gaseous BMe3(NHMe2), name: (dimethylamine)trimethylboron | B2GP-PLYP-D3(BJ)//ωB97X-D3(BJ) (remark: not checked against measurements) | VIE: 9.37 eV | adiabatic ionisation energy: 8.12 eV
gaseous CoCp(PF3), name: (cyclopentadienyl)(trifluorophosphine)cobalt | B2GP-PLYP-D3(BJ)//ωB97X-D3(BJ) (remark: not checked against measurements) | VIE: 8.14 eV
gaseous Mn(OH)(Me-amd), name: (N,N'-dimethylacetamidinato)(hydroxo)manganese | B2GP-PLYP-D3(BJ)//ωB97X-D3(BJ) (remark: not checked against measurements) | VIE: 7.73 eV | adiabatic ionisation energy: 7.30 eV | adiabatic electron affinity: -0.11 eV | anion VDE: 0.15 eV
gaseous WOCl4(py), name: tetrachlorooxo(pyridine)tungsten | B2GP-PLYP-D3(BJ)//ωB97X-D3(BJ) (remark: not checked against measurements) | VIE: 10.30 eV | adiabatic ionisation energy: 9.32 eV | vertical electron affinity (VEA): 2.77 eV | adiabatic electron affinity: 3.05 eV | anion VDE: 3.21 eV
gaseous W(CO)4(NCMe), name: (acetonitrile)tetracarbonyltungsten | r2SCAN-D4//ωB97X-D3(BJ) (remark: not checked against measurements) | VIE: 7.98 eV | adiabatic ionisation energy: 7.35 eV | vertical electron affinity (VEA): 1.00 eV | anion VDE: 2.20 eV
gaseous YEt2(OH), name: diethyl(hydroxo)yttrium | r2SCAN-D4//ωB97X-D3(BJ) (remark: not checked against measurements) | VIE: 7.30 eV | adiabatic ionization energy (AIE) including structural rearrangement of the cation: 6.77 eV | EA (adiabatic, to the rearranged anion): 0.46 eV | vertical detachment energy of the rearranged anion: 0.79 eV
gaseous WCl5(OSiMe3), name: pentachloro(trimethylsiloxo)tungsten | ωB97M-V//ωB97X-D3(BJ) (remark: not checked against measurements) | VIE: 10.53 eV
gaseous TaCl3(OiPr)2, name: trichlorodiisopropoxotantalum | B2GP-PLYP-D3(BJ)//ωB97X-D3(BJ) (remark: not checked against measurements) | VIE: 10.29 eV | adiabatic ionisation energy: 9.08 eV | vertical electron affinity (VEA): 0.93 eV | adiabatic electron affinity: 1.37 eV | anion VDE: 1.78 eV